Simulation summary

[DFT-PBEsol] hydroxylated α-cristobalite SiO₂(101) (single silanols, 4.9 OH/nm²), band of the O-H stretch of hydrogen-bonded OH bonded to Si (one mode per cell) at the reacting site before the step Hf-O-H* + Zr(NMe2)4 → Hf-O-Zr(NMe2)3* + HNMe2 (earlier: HfCl4 binds at O-H and loses Cl as HCl, then H2O replaces the grafted group's Cl with OH, releasing HCl (three times)), 1.6 nm² per periodic cell (remark: not checked against measurements; rough, from few k-points): infrared intensity per cell, sum of the two in-plane polarizations = 1700 km/mol